DFT results

hybrid DFT (HSE06) run on CoRu5Sn6 (space group #12) finished: heat of formation = -0.2 eV atom⁻¹
rev-vdW-DF2 run on Ca2SOCl2 (space group C2) finished: heat of formation = -2.2 eV atom⁻¹
DFT (PBEsol) run on RhNi6Cu5 (space group Immm) finished: heat of formation = 0.0 eV atom⁻¹
DFT (r2SCAN) run on pyrochlore Bi2Ir2O7 finished: heat of formation = -1.1 eV atom⁻¹
OFR2 run on Ge2SiC (space group #160) finished: heat of formation = 0.4 eV atom⁻¹
PET-OMAD-S (machine-learned potential) run on Mg2Cu3ZnS6 (space group #10) finished: heat of formation = -0.6 eV atom⁻¹
hybrid DFT (HSE06) run on BaPtO3 (space group #63) finished: heat of formation = -1.5 eV atom⁻¹
MS2 run on CuNbO3 (space group #148) (remark: doubtful: it includes the strain energy of another functional's geometry) finished: heat of formation = -1.9 eV atom⁻¹